DFT results

r²SCAN+rVV10 run on InGa2Te3 in C2/m finished: bulk modulus = 22 GPa
DFT (r2SCAN) run on MgCdZn2Se4 in I-42m finished: Fröhlich coupling α of the electrons = 0.50, binding of the electrons' large polaron = 15.1 meV, mass of the electrons' large polaron = 0.160 mₑ, Fröhlich coupling α of the holes = 1.11, binding of the holes' large polaron = 33.9 meV, mean energy of the longitudinal polar phonons = 30 meV
DFT (r2SCAN) run on ilmenite (iron(II) titanate) finished: magnetic moment = 0.8 μB/atom
r²SCAN+rVV10 run on ZnInAsTe in Pmn2_1 finished: formation energy = -0.4 eV/atom